Calculated properties

Crystal	Symmetry	Case	Theory	Remark	Result	experiment
Ga2PAs	P-4m2	(100) surface, 5.9 Å film	PBEsol+D3	-	calculated E_g (direct) 0.751 eV	GaP0.5As0.5 (alloy, F-43m): smallest direct gap = 2.04 eV (polycrystal, 1e+17 carriers per cm³, 300 K, electroreflectance)
SnGeS₄	-	V_{Ge}× in a sheet, 24-atom supercell	HSE06@PBE	doubtful	calculated largest gap near E_F 1.542 eV	-